Formula, System, Method, Remark, Stable defect charge with Fermi energy at the valence band top of β-Ga2O3 [e], Stable charge state q for EF at conduction-band minimum of β-Ga2O3 [e]
oxygen vacancy close to the interface between amorphous SiO2 and (-201) β-Ga2O3, "1.0 Å into the β-Ga2O3 from interface 1, at a site bonded to 3 Ga + 1 Si", DFT (r2SCAN), one site in one model; shallow levels aren't counted, 2, 0.00